Calculated properties

Within HSE06 hybrid DFT, the point defect Ni_Cd in cubic ordered Mg0.75Cd0.25Te [P-43m, no. 215] (ordered alloy) is found to have a distance from the Ni atom to its nearest neighbour, Te (charge 0) of 2.64 Å, a displacement of the Ni atom from the lattice site (charge 0) of 0.13 Å, a distance from the Ni atom to its nearest neighbour, Te (charge -1) of 2.63 Å and a displacement of the Ni atom from the lattice site (charge -1) of 0.04 Å.